DFT results

The 48 Zn atoms in a-In-Zn-O (cation ratio In:Zn = 1:2) (defect-free quenched configuration #5) was studied in DFT (r2SCAN) (remark: not checked against measurements; a learned potential made the glass), where its mean Zn 1s core-level binding-energy shift in the initial-state approximation for the 42 sites bonded to 4 O, with respect to the mean of all Zn sites equals 0.01 eV and its mean Zn 1s core-level binding-energy shift in the initial-state approximation for the 6 sites bonded to 5 O, with respect to the mean of all Zn sites equals -0.04 eV.
The 60 Zn atoms in a-Ga-Zn-O (cation ratio Ga:Zn = 1:5) (defect-free quenched configuration #6) was studied in DFT (r2SCAN) (remark: not checked against measurements; a learned potential made the glass), where its mean Zn 1s core-level binding-energy shift in the initial-state approximation for the 55 sites bonded to 4 O, with respect to the mean of all Zn sites equals 0.02 eV and its mean Zn 1s core-level binding-energy shift in the initial-state approximation for the 5 sites bonded to 5 O, with respect to the mean of all Zn sites equals -0.16 eV.